r²SCAN+rVV10 run on a free-standing (001) film of 6 cation layers cut from monoclinic (P21/c) ZrO2, 2×1 cell, bare, doped with 2 Lu for Zr and 1 O vacancy per 54 Å² cell, dopants in the outermost cation layer (remark: not checked against measurements) finished: Lu doping energy relative to bixbyite Lu2O3 as reactant and monoclinic ZrO2 as product = 0.114 eV per Lu, Δ(E_vac,near − E_vac,far) on doping (faces near to and far from the dopants) = -0.88 eV
r²SCAN+rVV10 run on freestanding (001)-oriented monoclinic Hf0.5Zr0.5O2 (P21/c) thin film with a thickness of 6 cation layers, layer-ordered Hf/Zr, (2×1) surface cell, no adsorbates, 2 Lu on Hf sites with 1 O vacancy per 53 Å² cell, dopants in the first cation layer on the face with the lower pre-doping vacuum level (remark: not checked against measurements) finished: Lu doping energy relative to bixbyite Lu2O3 as reactant and monoclinic HfO2 as product = -0.040 eV per Lu, Δ(ΔE_vac) on doping (higher minus lower vacuum-level face of the undoped film) = 0.40 eV